Crystal	Theory	Remark	ΔH‡(298 K) relative to separated reactants on the singlet surface [kJ mol⁻¹]
the gas-phase oxidative addition MoBr4 + CH3CH2I → Mo(C2H5)Br4I	r2SCAN-D4//ωB97X-D3(BJ) (ωB97X-V for some structures)	the same calculation in ωB97M-V missed its lab check on activation energies; spin-contaminated; backside and radical paths weren't searched	116.5
the gas-phase ligand exchange Si(CH3)3(N(CH3)2) + GeH4 → SiH(CH3)2(N(CH3)2) + GeH3CH3	ωB97M-V//ωB97X-D3(BJ)	not checked against measurements	315.6
vapor-phase conversion of MoO2(CH3)Br and Al(CH3)3 into MoO2(CH3)2 and Al(CH3)2Br by exchange of ligands	r2SCAN-D4//ωB97X-D3(BJ)	not checked against measurements; the saddle lies below the separated products; a lower saddle may exist	-40.9
gas-phase reaction Nb(CH3)3Cl2 + HCOOH → Nb(HCOO)(CH3)2Cl2 + CH4	PBE0-D3(BJ)//ωB97X-D3(BJ)	the same calculation in ωB97M-V missed its lab check on activation energies	7.4